Computed values

| compound | symmetry | case | theory | remark | result | expt. |
|---|---|---|---|---|---|---|
| ordered ZrSi0.75Ge0.25 | P2/m | - | SCAN | - | DOS near E_F (about ±0.2 eV) 0.377 states/eV per atom | - |
| ZrRu3C | Pm-3m | - | optB86b-vdW | - | DOS near E_F (about ±0.2 eV) 0.308 states/eV per atom; shear modulus (VRH average) 164.9 GPa; polycrystalline Young's modulus (Hill) 412.4 GPa; C11 542.6 GPa; C12 141.7 GPa; C44 144.7 GPa | - |
| TaWMo2P4 | Pmm2 | +1.6% biaxial strain in the (001) plane, other dimensions held | revPBE | - | DOS near E_F (about ±0.2 eV) 0.393 states/eV per atom | - |
| HfTiNbN3 | P3m1 | -0.8% (0001) biaxial strain | DFT (PBE) | - | DOS near E_F (about ±0.2 eV) 0.412 states/eV per atom; total energy per atom referenced to zero strain 2.057 meV/atom; ⟨σ_∥⟩ (tension positive) -3.527 GPa | - |
| NbTaCr2N2 | P4mm | - | RPBE | doubtful: the average over energy may be far from the value at the Fermi level itself, and can even change the other way | DOS near E_F (about ±0.2 eV) 0.364 states/eV per atom | - |
| ordered W0.5Mo0.5N | P3m1 | +0.75% uniaxial strain parallel to [0001] | DFT (PBE) | - | DOS near E_F (about ±0.2 eV) 0.674 states/eV per atom; total energy per atom referenced to zero strain 0.850 meV/atom; uniaxial normal stress (compression negative) 3.195 GPa | - |
| TaSn2Se6 | P-3m1 | - | r²SCAN+rVV10 | - | DOS near E_F (about ±0.2 eV) 0.255 states/eV per atom | - |
| InSnTe2 | P4/mmm | -0.5% (001) biaxial strain | DFT (PBEsol) | - | DOS near E_F (about ±0.2 eV) 0.420 states/eV per atom; average Fermi velocity 6.020 10⁵ m/s; total energy per atom referenced to zero strain 0.565 meV/atom; ⟨σ_∥⟩ (tension positive) -0.429 GPa | - |
| hcp Os | - | +0.75% (0001) biaxial strain | DFT-LDA | - | DOS near E_F (about ±0.2 eV) 0.584 states/eV per atom; average Fermi velocity 7.888 10⁵ m/s | - |
| RuIrSi4 | P4/mmm | fixed RuCoSi4 cell | DFT (PBE) | - | DOS near E_F (about ±0.2 eV) 0.485 states/eV per atom | - |
| Ni3Se2 | R32 | on the lattice of Ni3S2 | DFT-LDA | - | DOS near E_F (about ±0.2 eV) 0.321 states/eV per atom | - |
| Ti | Fm-3m | - | DFT (r2SCAN) | - | DOS near E_F (about ±0.2 eV) 1.570 states/eV per atom; average Fermi velocity 3.471 10⁵ m/s; shear modulus (VRH average) 39.72 GPa; polycrystalline Young's modulus (Hill) 106.6 GPa; C11 136.3 GPa; C12 100.2 GPa | Ti (P63/mmc): shear modulus 44.8 GPa (polycrystal, annealed), Young's modulus 103 GPa (298 K, wire) |